First-principles data

crystal; symmetry; functional; relative increase in electrical resistivity with temperature at 300 K [% per K]; electrical resistivity at 77 K [μΩ-cm]; lowest 8 nm nanowire resistivity among the three axes at 300 K [μΩ-cm]; current-weighted MFP at 300 K [nm]; Drude relaxation time at 300 K [fs]; electronic part of the thermal conductivity at 300 K derived from the electrical resistivity via the W–F law [W/(m·K)]
ThPtGa; P-62m; PBEsol + SOC; 0.34; 8.1; 46; 11; 18; 18
IrSb; P63/mmc; r2SCAN; 0.34; 5.0; 32; 4.7; 4.7; 32
CsCl-type YAg; -; r2SCAN; 0.34; 3.9; 27; 7.1; 10; 40
LaPt5; P6/mmm; r2SCAN; 0.34; 4.6; 19; 5.1; 8.9; 33
Nb3P; P42/n; PBEsol; 0.37; 20; 170; 1.8; 8.2; 5.0
Hf3Te2; I4/mmm; r2SCAN; 0.34; 13; 61; 5.5; 8.9; 12
BaRhCuZn; R3m; r2SCAN; 0.34; 4.4; 27; 7.4; 12; 35
Zr2Ga; I4/mcm; r2SCAN; 0.36; 6.4; 33; 3.4; 7.5; 19
Y3Ir2AuIn3; P-62m; PBEsol + SOC; 0.35; 10; 34; 3.7; 8.0; 14
Sc3MgRu2; P4/mmm; r2SCAN; 0.37; 1.7; 18; 11; 18; 60
L12 Pt3In; Pm-3m; r2SCAN; 0.34; 4.4; 34; 5.6; 9.2; 35
D023 hafnium trialuminide; I4/mmm; r2SCAN; 0.39; 1.2; 26; 17; 20; 66